{"formula": "Ga4Al3As7", "sg": "Imm2", "case": "V_Ga^{0} (site 2 of 4), 28-atom supercell, referenced to the pure elements", "xc": "LDA", "remark": "doubtful: it includes the strain energy of another functional's geometry", "ΔEf [eV]": 3.66}
{"formula": "Ba2TaRuO6", "sg": "P4/mmm", "case": "N substituting for O (next to 2 Ta), 1 in 24", "xc": "PBEsol+DMFT", "largest persistent d-electron local moment in the paramagnet [Bohr magnetons]": 0.695, "highest instantaneous on-site magnetic moment of the d electrons [Bohr magnetons]": 1.467}
{"formula": "Bi2Sb2Se3Te3", "case": "Sb_Te^{0} (6-fold site) in a sheet, 20-atom supercell", "xc": "PBEsol", "remark": "doubtful", "net μ_spin per cell [Bohr magnetons]": 0.326, "largest single-site spin moment (m_max) [Bohr magnetons]": 0.054}
{"formula": "Zr8Zn7Cu", "sg": "Cmmm", "case": "middle pair", "xc": "PBEsol", "density of states within about 0.4 eV of the Fermi energy [states/eV per atom]": 0.678}